DFT results

At the RPBE + defect scattering theory level, orthorhombic Al3Ni5 (Cmmm) (a < b setting) (remark: not checked against measurements) shows a residual resistivity per at.% of excess Ni (dilute limit, with Ni on Al's site as the compensating defect, at the 2b Al site) of 11.6 μΩ cm and a residual resistivity per at.% of excess Al (dilute limit, with Al on Ni's site as the compensating defect, at the 2a Ni site) of 22.1 μΩ cm.